When interstitial O in HfO2 (Pca21) (charge +1, spin 1/2, about C1 symmetry, nucleus: O with 4 Hf at 2.13 to 2.30 Å, 2.54 Å from the atom with the most spin) is calculated with DD-PBE0 on HSE06 geometries (remark: this charge is never the stable one; the electron may be partly the host's own), the ¹⁷O Fermi contact term is -3.54 MHz, the uniaxial hyperfine constant b of the oxygen-17 nucleus (A∥ = a + 2b) is -2.91 MHz, the nuclear quadrupole coupling constant of ¹⁷O is -1.27 MHz and the Voronoi spin population of the atom is 0.015 electrons. We ran r2SCAN on HSE06 geometries on Cr on In's site in bixbyite In2O3 (Ia-3) (charge 0, spin 3/2, on the In site with 6 O at a mean 2.18 Å, about S6 symmetry, nucleus: O with 4 In at 2.13 to 2.22 Å, 4.02 Å from the atom with the most spin, mean of 6 alike) (remark: in a test radical the isotropic part was over 25% off the all-electron value) and found that its ¹⁷O Fermi contact term is -0.26 MHz and its uniaxial hyperfine constant b of the oxygen-17 nucleus (A∥ = a + 2b) is -0.16 MHz. We ran DD-PBE0 on HSE06 geometries on an Al interstitial (Alᵢ) in sapphire (Al₂O₃) (charge -2, spin 1/2, about C3 symmetry, nucleus: O with 4 Al at 1.85 to 1.94 Å, 1.89 Å from the atom with the most spin, mean of 3 alike) (remark: the state is in doubt) and found that its ¹⁷O Fermi contact term is -49.3 MHz, its uniaxial hyperfine constant b of the oxygen-17 nucleus (A∥ = a + 2b) is -7.31 MHz, its nuclear quadrupole coupling constant of ¹⁷O is -2.37 MHz and its Voronoi spin population of the atom is 0.054 electrons. When N on O's site next to a vacancy of O in monoclinic ZrO2 (P21/c) (charge 0, spin 1/2, on the O site with 4 Zr at a mean 2.21 Å and the O site with 3 Zr at a mean 2.09 Å, about C1 symmetry, nucleus: O with 3 Zr at 2.06 to 2.15 Å, 3.61 Å from the atom with the most spin) is calculated with r2SCAN on HSE06 geometries (remark: in a test radical the isotropic part was over 25% off the all-electron value), the ¹⁷O Fermi contact term is -10.4 MHz and the uniaxial hyperfine constant b of the oxygen-17 nucleus (A∥ = a + 2b) is -2.94 MHz. We ran DD-PBE0 on HSE06 geometries on Zn on Si's site in alpha-quartz SiO2 (P3221) (charge -1, spin 1/2, about C2 symmetry, nucleus: O with 2 Si at 1.60 to 1.62 Å, 2.59 Å from the atom with the most spin, mean of 2 alike) and found that its ¹⁷O Fermi contact term is -5.04 MHz, its uniaxial hyperfine constant b of the oxygen-17 nucleus (A∥ = a + 2b) is -1.64 MHz, its nuclear quadrupole coupling constant of ¹⁷O is -5.37 MHz and its Voronoi spin population of the atom is 0.008 electrons. We ran r2SCAN on HSE06 geometries on a substitutional Au impurity at the Zn site (AuZn) in zincite (OZn) (charge +2, spin 1/2, about Cs symmetry, nucleus: O with 3 Zn at 1.95 to 2.06 Å and 1 Au at 2.01 Å, 3.48 Å from the atom with the most spin, mean of 2 alike) (remark: in a test radical the isotropic part was over 25% off the all-electron value) and found that its ¹⁷O Fermi contact term is -6.75 MHz and its uniaxial hyperfine constant b of the oxygen-17 nucleus (A∥ = a + 2b) is -8.78 MHz. We ran HSE06 on a substitutional N impurity at the O site (NO) in B1 MgO (charge +2, spin 1/2, about C2v symmetry, nucleus: O with 6 Mg at 2.10 to 2.16 Å, 2.72 Å from the atom with the most spin, mean of 4 alike) (remark: this charge is never the stable one) and found that its ¹⁷O Fermi contact term is -2.95 MHz, its uniaxial hyperfine constant b of the oxygen-17 nucleus (A∥ = a + 2b) is -4.25 MHz, its Voronoi spin population of the atom is 0.023 electrons, its site-projected net spin of s character (PAW sphere) is 0.001 electrons and its N_p↑ − N_p↓ in the atom's PAW sphere is 0.020 electrons. When W on Ti's site in rutile TiO2 (P42/mnm) (charge +1, spin 1/2, about D2h symmetry, nucleus: O with 3 Ti at 1.94 to 1.97 Å, 4.62 Å from the atom with the most spin, mean of 4 alike) is calculated with HSE06, the ¹⁷O Fermi contact term is -0.49 MHz, the uniaxial hyperfine constant b of the oxygen-17 nucleus (A∥ = a + 2b) is -0.42 MHz and the Voronoi spin population of the atom is 0.001 electrons. We ran HSE06 on a Hf vacancy defect neighboring an O vacancy defect (VHf–VO) in zircon-type HfO₄Si (charge -3, spin 1/2, about Cs symmetry, nucleus: O with 1 Si at 1.63 Å and 2 Hf at 2.19 to 2.28 Å, 1.63 Å from the atom with the most spin) and found that its ¹⁷O Fermi contact term is -79.2 MHz, its uniaxial hyperfine constant b of the oxygen-17 nucleus (A∥ = a + 2b) is -14.9 MHz, its Voronoi spin population of the atom is 0.095 electrons, its site-projected net spin of s character (PAW sphere) is 0.009 electrons and its N_p↑ − N_p↓ in the atom's PAW sphere is 0.066 electrons. We ran DD-PBE0 on HSE06 geometries on an O interstitial (Oᵢ) in β-Ga₂O₃ (C2/m, no. 12) (charge +1, spin 1/2, about C1 symmetry, nucleus: O with 3 Ga at 1.84 to 1.96 Å, 2.44 Å from the atom with the most spin) and found that its ¹⁷O Fermi contact term is -2.59 MHz, its uniaxial hyperfine constant b of the oxygen-17 nucleus (A∥ = a + 2b) is -2.38 MHz, its nuclear quadrupole coupling constant of ¹⁷O is 5.15 MHz and its Voronoi spin population of the atom is 0.011 electrons. When a substitutional Si impurity at the Hf site (SiHf) in HfO₄Zr (Pc, no. 7) (polar orthorhombic phase, Hf and Zr in alternate (001) planes, charge -1, spin 1/2, about C1 symmetry, nucleus: O with 1 Si at 1.67 Å, 1 Hf at 2.17 Å and 1 Zr at 2.24 Å, 1.67 Å from the atom with the most spin) is calculated with DD-PBE0 on HSE06 geometries, the ¹⁷O Fermi contact term is -66.5 MHz, the uniaxial hyperfine constant b of the oxygen-17 nucleus (A∥ = a + 2b) is -10.6 MHz and the Voronoi spin population of the atom is 0.066 electrons.